Calculated properties

wurtzite Al0.83Sc0.17N with 16.7% Ga on the cation sublattice (fully relaxed, single Al32Sc8Ga8N48 SQS, single domain) was studied in DFT-PBEsol (remark: not checked against measurements), where its e33 equals 1.82 C/m², its e31 equals -0.67 C/m², its e15 equals -0.31 C/m² and its effective piezoelectric stress coefficient e31,f of a clamped film equals -1.46 C/m².

Within HSE06 ΔSCF on r²SCAN geometries, a scandium–oxygen divacancy (V_Sc–V_O) in bixbyite O3Sc2 (charge -1, on the Sc site with 6 O at 2.08 to 2.16 Å, atom: O with 3 Sc at 1.97 to 2.04 Å, 2.4 Å from the defect) (remark: such values missed their lab check) is found to have an O 1s core-level shift (CLS) referenced to the ideal bulk crystal of -1.13 eV.

Within DD-r²SCAN, a complex of a hafnium monovacancy and oxygen-site fluorine (V_Hf–F_O) in HfO4Si in I4_1/amd (most stable geometry for each charge state) (remark: not checked against measurements) is found to have a (-1/-3) thermodynamic transition level above the valence band edge of 2.59 eV, a shift per unit pressure of the (-1/-3) defect level measured from the valence band edge, ET − EV of 16 meV/GPa and a linear pressure coefficient of E_CBM − ε(-1/-3) of 9 meV/GPa.

Within r²SCAN+rVV10, one Co atom on free-standing monolayer graphene with three missing atoms forming a trivacancy (at its adsorption site) (remark: this method missed its lab check) is found to have an atom-to-midplane distance of the sheet of 0.24 Å.

Within one-shot HSE06 on r²SCAN+rVV10 orbitals and geometries, a slab model of the orthorhombic Pca21 ZrO2 (110) surface (free-standing, 8 cation layers) (polar c axis, 1×2 supercell, clean surfaces) (remark: not checked against measurements; the k-mesh can miss a band edge) is found to have a χ (bulk CBM, two-surface average) of 1.24 eV.

Within DFT-r2SCAN, the (110) antiphase boundary in CdTe in F-43m (after in-plane rigid-body translation from the ideal structure, hole concentration 10×10²⁰ cm⁻³) (remark: not checked against measurements) is found to have a planar fault energy of 740 mJ/m².

the gas-phase reaction CH3C(CH3)NC(CH3)O → CH3C(CH3)NH + CH2CO was studied in ωB97M-V//PBE0-D3(BJ) (remark: not checked against measurements), where its ΔHr(T = 298 K) equals 119.2 kJ mol⁻¹.

Within r²SCAN+rVV10, an inhibitor layer of 1,3-dimethylimidazol-2-ylidene (bound by IMe → C5H7N2* + ½ H2) on bare Mo(110) slab (supercell area 1.54 nm², surface density 0.7 molecules per nm²) is found to have a mean C-Mo bond length to the surface of 2.38 Å, a mean N-Mo bond length to the surface of 2.15 Å, a mean Bader charge summed over the atoms of a molecule's largest adsorbed fragment of -1.39 e and a change in cell dipole moment relative to the uninhibited surface, positive with the positive end outward of 0.69 e Å.

Within r²SCAN+rVV10, zinc blende GaN with Zn on 8.33% of the cation sites and Zr on 8.33% of the cation sites (stress-free, one quasi-random Ga40Zn4Zr4N48 cell) (remark: not checked against measurements) is found to have an energy difference from the wurtzite phase, E − E_wurtzite of 9.7 meV per formula unit.

Within HSE06 on r²SCAN geometries, a Zn atom (bonded to 4 O; 2.58 Å from the defect) at interstitial H (charge +1; as a hydroxyl; nearest metals Zn at 2.5 Å, Zn at 2.5 Å, Zn at 2.6 Å, Zn at 2.7 Å and Zn at 2.8 Å) in indium zinc oxide (amorphous, 1 In per 5 Zn) (remark: such values missed their lab check; a learned potential made the glass; includes a lasting rearrangement of the glass) is found to have a ⁶⁷Zn NMR quadrupolar coupling parameter C_Q of 25.7 MHz.

W in Im-3m (under [100] uniaxial compressive stress) was studied in DFT-r2SCAN, where its lowest phonon frequency at 10% compressive strain (small-supercell wavevectors, translational modes excluded, negative if imaginary) equals 2.86 THz.

An O atom (neighbours Ga at 1.82 Å (which has 4 O), Zn at 1.99 Å (4 O), In at 2.06 Å (5 O)) in amorphous multicomponent oxide with In, Ga and Zn cations in a mole ratio of 2:1:2 (defect-free quenched configuration #1, spectral broadening 1 eV, measured ZnO peak used as the energy calibration standard) was studied in LAK with a full core hole on r²SCAN geometries (remark: not checked against measurements; a learned potential made the glass), where its O K-edge absorption cross section at the 1st of 2 peaks equals 1.07 Mb and its O K-edge XANES peak height (absolute cross section, 2nd of 2 peaks) equals 0.94 Mb.

Within RPA@PBEsol//r²SCAN+rVV10, TMA/Pd(111) (clean surface) (intact molecule, surface coverage 0.95 nm^-2) (remark: not checked against measurements; partly dissociated, with a bond stretched by over 18%; counts from the monomer, though the vapour can be largely dimers) is found to have an E_ads (negative for stable adsorption) of -1.78 eV.

Within optB88-vdW//r²SCAN+rVV10, tetrakis(ethylmethylamido)hafnium adsorbed on (2×2) oxygen-covered Ru(0001) surface (¼ ML in threefold hcp sites) (1.01 nm² supercell) (remark: not checked against measurements; crowded by its periodic images) is found to have an energy of molecular adsorption, with negative values meaning bound of -2.84 eV.

Within rev-vdW-DF2//r²SCAN+rVV10, the reaction Li* + F* + CH3OH(g) → Li vacancy + Li(OCH3)(g) + HF(g) at a top Li atom (originally bonded to 5 F) on LiF(100) (1.18 nm² cell) (remark: r2SCAN+rVV10 missed its lab check on which materials etch) is found to have a net reaction energy per atom removed of 4.49 eV.

the gas-phase EI fragmentation pathway ZnF(OH) + e⁻ → Zn(OH) + F⁺ + 2e⁻ was studied in PBE0-D3(BJ)//ωB97X-D3(BJ) (remark: not checked against measurements), where its thermochemical threshold at 0 K equals 22.52 eV.